First-principles data

At the DFT (PBEsol) level, a two-dimensional (2D) nanosheet of Ge$_2$PBr shows a valence band maximum below the vacuum level of 5.5 eV.
At the DFT (PBE) level, a two-dimensional (2D) nanosheet of GeSnS$_2$Se$_2$ (+2.4% biaxial strain in its plane) shows a valence band maximum below the vacuum level of 6.1 eV.
According to DFT-LDA, a two-dimensional (2D) nanosheet of SnAsSe$_3$ (+4.8% uniaxial strain in its plane, at right angles to a shortest lattice vector) has a valence band maximum below the vacuum level of 5.3 eV.
At the HSE06@PBE level, a two-dimensional (2D) nanosheet of AlBSb$_2$ shows a valence band maximum below the vacuum level of 5.0 eV.
According to DFT (PBE), a sheet of WMoSe4 has a valence band maximum below the vacuum level of 5.2 eV.
According to DFT (PBE), a two-dimensional (2D) nanosheet of Bi$_2$Se$_2$Te (-0.75% biaxial strain in its plane) has a valence band maximum below the vacuum level of 5.9 eV.
At the rSCAN level, a two-dimensional (2D) nanosheet of MoSeTe (-0.75% biaxial strain in its plane) (remark: doubtful) shows a valence band maximum below the vacuum level of 5.0 eV.
According to HSEsol, a sheet of HfSSe has a valence band maximum below the vacuum level of 6.3 eV.
According to BLYP, a two-dimensional (2D) nanosheet of VReS4 (biaxially strained in plane by -2%) has a valence band maximum below the vacuum level of 5.4 eV.
According to HSE06@PBE, a sheet of As2S3 (-1% uniaxial strain in its plane, at right angles to a shortest lattice vector) has a valence band maximum below the vacuum level of 6.3 eV.
According to DFT (PBEsol), a two-dimensional (2D) nanosheet of Sn$_3$Se$_4$S$_2$ (+2% uniaxial strain in its plane, at right angles to a shortest lattice vector, other dimensions held) has a valence band maximum below the vacuum level of 6.3 eV.
At the PBE+D3 level, a two-dimensional (2D) nanosheet of GeC (+1.6% uniaxial strain along a shortest lattice vector) shows a valence band maximum below the vacuum level of 4.5 eV.
At the DFT (PBE) level, a sheet of GeSe (remark: doubtful) shows a valence band maximum below the vacuum level of 6.1 eV.
According to r2SCAN meta-GGA, a two-dimensional (2D) nanosheet of WMoS$_4$ (+0.5% biaxial strain in its plane) has a valence band maximum below the vacuum level of 6.0 eV.
According to DFT (PBEsol), a two-dimensional (2D) nanosheet of Ge$_2$S$_3$Se (remark: doubtful) has a valence band maximum below the vacuum level of 6.0 eV.
At the HSE06@PBE level, a two-dimensional (2D) nanosheet of SrBiTe$_2$F shows a valence band maximum below the vacuum level of 5.3 eV.
According to HSE06 hybrid DFT, a two-dimensional (2D) nanosheet of WSe$_2$ (on the lattice of WS2) has a valence band maximum below the vacuum level of 5.4 eV.
At the HSE06 hybrid DFT level, a sheet of BN shows a valence band maximum below the vacuum level of 6.6 eV.
According to HSE06 hybrid DFT, a sheet of Sc2SeTe2 (+2% uniaxial strain in its plane, at right angles to a shortest lattice vector) has a valence band maximum below the vacuum level of 5.8 eV.
According to DFT (PBEsol), a sheet of InGaSe2 (+1% biaxial strain in its plane) (remark: doubtful) has a valence band maximum below the vacuum level of 6.0 eV.
At the RPBE level, a sheet of Bi2ScIn3Sb2Te12 (remark: doubtful) shows a valence band maximum below the vacuum level of 5.1 eV.
At the DFT (PBEsol) level, a two-dimensional (2D) nanosheet of RbF shows a valence band maximum below the vacuum level of 5.6 eV.
According to DFT (PBE), a two-dimensional (2D) nanosheet of TiZr$_2$S$_6$ (+1.2% uniaxial strain in its plane, at right angles to a shortest lattice vector) has a valence band maximum below the vacuum level of 6.2 eV.
At the r2SCAN meta-GGA level, a two-dimensional (2D) nanosheet of TiSSe (+2.4% uniaxial strain in its plane, at right angles to a shortest lattice vector, other dimensions held) shows a valence band maximum below the vacuum level of 5.6 eV.
At the DFT (PBE) level, a two-dimensional (2D) nanosheet of GeAs$_2$STe$_3$ (remark: doubtful) shows a valence band maximum below the vacuum level of 4.8 eV.
According to DFT (PBE), a two-dimensional (2D) nanosheet of NiBr$_2$ (-2% uniaxial strain in its plane, at right angles to a shortest lattice vector) has a valence band maximum below the vacuum level of 5.7 eV.
According to DFT (PBE), a two-dimensional (2D) nanosheet of CoNbS$_4$ (+1% uniaxial strain along a shortest lattice vector) has a valence band maximum below the vacuum level of 5.3 eV.
According to DFT (PBEsol), a sheet of PtSe2 (+2.4% biaxial strain in its plane) has a valence band maximum below the vacuum level of 5.7 eV.
According to r2SCAN meta-GGA, a two-dimensional (2D) nanosheet of WSSe (+2% biaxial strain in its plane) (remark: doubtful) has a valence band maximum below the vacuum level of 5.8 eV.
According to PBE+D3(BJ), a two-dimensional (2D) nanosheet of Sn$_2$SO (remark: doubtful) has a valence band maximum below the vacuum level of 5.0 eV.
According to PBE+U, a sheet of CoBr2 has a valence band maximum below the vacuum level of 6.8 eV.
At the DFT (PBE) level, a two-dimensional (2D) nanosheet of GaSe shows a valence band maximum below the vacuum level of 5.8 eV.